Simulation summary

1. α-Ga2O3 (R-3c) with Nb on 1.56% of the Ga sites (6.5×10²⁰ cm⁻³), periodic array of neutral dopants, at the undoped r2SCAN lattice, no spin-orbit coupling: r2SCAN (remark: not checked against measurements; dopant states pin the Fermi level, so the carrier count is an estimate) mean energy of the second-lowest majority-spin Nb d level in the conduction band (above the valence band edge) 4.78 eV, bottom of the second-lowest majority-spin Nb d level in the conduction band (above the valence band edge) 4.77 eV, top of the second-lowest majority-spin Nb d level in the conduction band (above the valence band edge) 4.84 eV, filling of the second-lowest majority-spin Nb d level in the conduction band 0.0 %, share on Nb of the second-lowest majority-spin Nb d level in the conduction band 75 %